{"compound": "Tl2AgBr2Cl", "space_group": "Cmc21", "method": "r2SCAN + spin-orbit coupling", "valence-band spin splitting [meV]": 7, "SOC-induced conduction-band spin splitting [meV]": 13}
{"compound": "BiFeSe", "space_group": "P2_1/c", "method": "r²SCAN", "number of 4p electrons per selenium atom in filled states": 4.6, "occupied Se 4p band center relative to the Fermi level [eV]": -4.18}
{"compound": "Ca3NiCu2Al6", "space_group": "R-3m", "method": "r²SCAN", "modulus of rigidity [GPa]": 56.3, "Young's modulus (Y) [GPa]": 136, "negative ratio of transverse to axial strain": 0.21, "mass density [g/cm3]": 3.57, "K [GPa]": 79.0, "universal anisotropy index (5G_V/G_R + K_V/K_R − 6)": 0.03}
{"compound": "Rb2NpCl6", "space_group": "Fm-3m", "method": "r2SCAN+rVV10", "computed electronic band gap [eV]": 1.75}
{"compound": "Zr5RhSb3", "space_group": "P6_3/mcm", "method": "r²SCAN", "reflectivity for light of wavelength 450 nm [%]": 45, "reflectivity for light of wavelength 550 nm [%]": 51, "reflectivity for light of wavelength 633 nm [%]": 53, "reflectivity for light of wavelength 650 nm [%]": 52}
{"compound": "TiPt", "space_group": "Pnma", "method": "r²SCAN", "intraband plasma frequency [eV]": 2.82, "v_F,rms [×10⁵ m/s]": 2.94, "ρ·λ [×10⁻¹⁶ Ω m²]": 19.8, "lowest free-carrier plasma energy [eV]": 2.15, "maximum plasma energy ħω_p [eV]": 3.60, "resistivity–mean free path product along the best axis [×10⁻¹⁶ Ω m²]": 12.5}
{"compound": "Nb2AuGa", "space_group": "P4/mmm", "method": "r²SCAN", "shortest Au–Ga bond length [Å]": 2.80, "shortest Nb–Nb distance [Å]": 2.80}
{"compound": "MgSc2NbN4", "space_group": "P2/m", "method": "r²SCAN", "average volume per atom [A^3/atom]": 10.8}